Computed values

Ca₃ScAl₈ in P3m1, #156 was studied in r2SCAN meta-GGA, where its mean Bader basin volume (Ca) equals 14.2 Å³, its mean Bader basin volume (Sc) equals 14.1 Å³ and its mean Bader basin volume (Al) equals 23.4 Å³. Sr₂BiPdO₆ in P2₁/c, #14 was studied in r2SCAN meta-GGA (remark: metallic, and in good metals electrons carry most of the heat), where its bulk over shear modulus equals 2.37, its longitudinal sound speed equals 5.56 km/s, its transverse sound speed equals 2.89 km/s, its mean sound speed equals 3.23 km/s, its Debye temperature equals 402 K and its minimum lattice thermal conductivity equals 1.1 W/(m K). Y₃Rh₂PdSn₃ in P6̄2m, #189 was studied in r2SCAN meta-GGA, where its nearest neighbours (Pd–Sn) equals 2.78 Å, its nearest neighbours (Rh–Sn) equals 2.82 Å and its nearest neighbours (Y–Rh) equals 2.99 Å. beta-magnesium silver antimonide was studied in r2SCAN meta-GGA, where its bulk modulus equals 62 GPa. Within r2SCAN meta-GGA, Na₅CmO₄ in Immm, #71 is found to have a sizes of spin moments (with spin-orbit coupling, Cm) of 6.22 μB. Sr3Au4Zn7 in C2/m was studied in r2SCAN meta-GGA, where its states at the Fermi level equals 0.38 per eV per atom. Within r2SCAN meta-GGA, Sr₂H₃B₅O₁₁ in C2, #5 is found to have a hole mass (along b) of 4.8 m_e, a hole mass (at 8° from the normal to the ab plane) of 6.7 m_e and a hole mass (at 8° from a) of 11 m_e. MgGaN in P4/nmm, #129 was studied in r2SCAN meta-GGA, where its interband ε2 (0.5 eV) equals 11, its interband ε2 (0.75 eV) equals 4.3, its interband ε2 (1 eV) equals 1.7, its interband ε2 (1.25 eV) equals 1.1, its interband ε2 (1.5 eV) equals 0.83 and its interband ε2 (2 eV) equals 1.5. Within r2SCAN+rVV10, Ca₂GeTe₄ in Pnma, #62 is found to have an electron effective mass of 0.68 m_e. Tl4TeCl2 in I-42d was studied in r2SCAN+SOC, where its valence spin splitting equals 0.00 meV and its conduction spin splitting equals 40 meV. C12H12Cl4N2O2Pu in P-1 was studied in r2SCAN+rVV10, where its electrons per atom (filled shells, N 2p) equals 3.4, its band centre from the valence band top (filled shells, N 2p) equals -6.70 eV, its electrons per atom (filled shells, H 1s) equals 0.6, its band centre from the valence band top (filled shells, H 1s) equals -5.98 eV, its electrons per atom (filled shells, Pu 6d) equals 1.6 and its band centre from the valence band top (filled shells, Pu 6d) equals -3.06 eV. BaMgRh in P4/nmm, #129 was studied in r2SCAN meta-GGA, where its unscreened plasma energy of free electrons equals 3.60 eV, its least unscreened plasma energy over polarisations equals 2.35 eV, its lowest plasmon equals 7.48 eV, its plasmonic quality −ε1/ε2 at 633 nm equals 0.17, its sunlight absorbed by an opaque piece equals 45 % and its daylight through a 10 nm film equals 28 %.